FeRu₃ (P6̄m2, no. 187) was studied in r2SCAN, where its total magnetic moment per atom equals 0.00 μB/atom.
Co₂MnWO₆ (R3, no. 146) was studied in r2SCAN+U, where its total magnetic moment per atom equals 0.00 μB/atom.
Li₆Mn₂ON₂S (P4bm, no. 100) was studied in r2SCAN, where its total magnetic moment per atom equals 0.00 μB/atom.
CdBe₂O₃ (Pca2₁, no. 29) was studied in r2SCAN, where its total magnetic moment per atom equals 0.00 μB/atom.
Ti₄Mn₆GeSi (P3̄m1, no. 164) was studied in r2SCAN (remark: the magnetic order is undecided), where its total magnetic moment per atom equals 0.19 μB/atom.
Cu₂ZrGeO₆ (P1, no. 1) was studied in r2SCAN, where its total magnetic moment per atom equals 0.00 μB/atom.
Within r2SCAN, Nb2MoZn6 (P3m1) is found to have a total magnetic moment per atom of 0.00 μB/atom.
AuAs₃ (I4̄2d, no. 122) was studied in r2SCAN+rVV10, where its total magnetic moment per atom equals 0.00 μB/atom.
LaCu₅Si (P2₁/c, no. 14) was studied in r2SCAN, where its total magnetic moment per atom equals 0.00 μB/atom.
K2CoO3 (Cmce) was studied in r2SCAN, where its total magnetic moment per atom equals 0.00 μB/atom.
Within r2SCAN, YCo3Ti2N4 (P1) (remark: the magnetic order is undecided) is found to have a total magnetic moment per atom of 0.57 μB/atom.
Within r2SCAN, Ca₂RhSi (Amm2, no. 38) is found to have a total magnetic moment per atom of 0.00 μB/atom.
NbPTe3Se (C2/c) was studied in r2SCAN+rVV10, where its total magnetic moment per atom equals 0.00 μB/atom.
Within r2SCAN, Zn₂Fe₃N₃ (P6₃/mmc, no. 194) is found to have a total magnetic moment per atom of 0.00 μB/atom.
La₂TbTiO₆ (Pmmm, no. 47) was studied in r2SCAN+U (remark: 4f moments left out), where its total magnetic moment per atom equals 0.00 μB/atom.
Sr₃PtTe₄ (Pmma, no. 51) was studied in r2SCAN, where its total magnetic moment per atom equals 0.00 μB/atom.